sapphire (Al₂O₃), Ir at the Al position, charge +1, spin 1/2, about C3 symmetry, nucleus: Al with 6 O at 1.84 to 1.99 Å, 3.57 Å from the atom with the most spin, mean of 3 alike by DD-PBE0 on HSE06 geometries (remark: the isotropic part lacks core polarization) -> isotropic component of the aluminum-27 hyperfine interaction 1.37 MHz, ²⁷Al dipolar hyperfine coupling b (A_∥ = a_iso + 2b) 0.69 MHz
AlN, B-Hf pair (B_{Al}–Hf_{Al}), charge 0, spin 1/2, about C1 symmetry, nucleus: Al with 4 N at 1.88 to 1.95 Å, 2.87 Å from the atom with the most spin by PBEsol on HSE06 geometries (remark: the isotropic part lacks core polarization) -> isotropic component of the aluminum-27 hyperfine interaction 12.0 MHz, ²⁷Al dipolar hyperfine coupling b (A_∥ = a_iso + 2b) 5.28 MHz